- Al4Ni3Ti(100) surface (space group I4/mmm), film thickness 3.9 Å: HSEsol density of states within about 0.2 eV of the Fermi level 0.363 states/eV per atom, spin polarisation near the Fermi level 13.76 %, largest spin moment on one atom 1.179 μB